amorphous SiO2 with 4.1 OH groups per square nanometer, reaction O-H* + O-Si(nPr)(OMe)2* → (O)2Si(nPr)(OMe)* + MeOH (later ligand exchange; following O-H* + Si(nPr)(OMe)3 → O-Si(nPr)(OMe)2* + MeOH; the grafted Si is bonded to one O of the surface), surface cell area 1.45 nm² by HSE06-D3(BJ)//r2SCAN+rVV10 (remark: r2SCAN+rVV10 missed its lab check on barriers; one patch of a glass that a learned potential made; the saddle covers only part of the step) => E_act 1.37 eV, reverse barrier height with respect to the products in their adsorbed state 0.97 eV
Si(100)-(2×1), with one F on each dimer atom, etch step (*Si)2(*SiF)SiF + HF(g) → (*Si)2SiF2 + *SiHF (HF breaking the Si-Si dimer bond), 1.18 nm² cell by rev-vdW-DF2//r2SCAN+rVV10 (remark: r2SCAN+rVV10 missed its lab check on barriers) => forward activation barrier starting from the adsorbed reactant 1.35 eV, transition state energy with respect to the separated reactants 1.11 eV, reverse activation barrier, E_a,rev 2.58 eV, highest overall barrier between any state and a later state on the energy profile 1.35 eV
bare W(110), reaction HfCp2Me2 → Hf(C5H5)2Me* + Me* (HfCp2Me2 = bis(cyclopentadienyl)dimethylhafnium), 1.13 nm² cell by r2SCAN+rVV10 (remark: this method missed its lab check on barriers; the adsorbed molecule has a nearly broken bond) => E_TS − E_IS, with the adsorbed state as initial state (IS) 2.01 eV
Pt(111) with a terrace F coverage of 0.9 nm⁻², etch step *PtF4 + *F → PtF5(g) (the Pt is an adatom, and takes F from the terrace), surface unit cell of 1.07 nm² by RPBE//r2SCAN+rVV10 (remark: not checked against measurements; its electronic state is in doubt) => activation energy from the initial state 0.90 eV, energy barrier of the back reaction from the adsorbed products 0.59 eV
native oxide of Co metal (wurtzite CoO(0001) model, 5.7 bridging OH groups per nm²), reaction Ru(tmm)(CO)3 → C7H5O3Ru* + H* (by C-H scission, and then H2O leaves to the gas, taking the surface's OH with it; Ru(tmm)(CO)3 = tricarbonyl(trimethylenemethane)ruthenium), 1.40 nm² surface unit cell by HSE06-D3(BJ)//r2SCAN+rVV10 (remark: r2SCAN+rVV10 missed its lab check on barriers; a lower path may exist) => E_TS − E_IS, with the adsorbed state as initial state (IS) 0.93 eV, E_TS relative to the separated reactants 0.26 eV
hydroxylated monoclinic ZrO2(001) with 7.5 bridging OH/nm², reaction O-H* + AlEt3 → O-AlEt2* + C2H6 (first ligand exchange), surface cell area 1.07 nm² by RPBE//r2SCAN+rVV10 (remark: r2SCAN+rVV10 missed its lab check on barriers) => surface reaction barrier from the adsorbed reactant, E_act 0.17 eV, E_TS relative to separated reactants 0.35 eV, reverse barrier height with respect to the products in their adsorbed state 1.51 eV, energetic span δE, max(E_j − E_i) with state j after state i, desorption included 0.35 eV
clean (100) facet of Cu, reaction SiMe3(NMe2) → C5H14NSi* + H* (by C-H scission; SiMe3(NMe2) = (dimethylamino)trimethylsilane), 1.01 nm² surface unit cell by RPBE//r2SCAN+rVV10 (remark: r2SCAN+rVV10 missed its lab check on barriers) => E_TS − E_IS, with the adsorbed state as initial state (IS) 1.49 eV, E_TS relative to the separated reactants 2.16 eV
amorphous Si28B6P4O75 (BPSG, 3 B : 2 P : 14 Si), reaction P-O + HF → P-F + H-O of one molecule with one P-O bond, at the bond with the lowest TS energy found by r2SCAN on r2SCAN+rVV10 geometries (remark: barely checked against measurements; the glass is a bond-switching model; probably about 0.2 eV too low, to judge by coupled cluster on molecules; the molecule may have easier ways to react; a higher saddle may lie on the way; the H passes by way of another atom) => barrier to reaction from the molecule's energetically most favourable state beside the bond 1.02 eV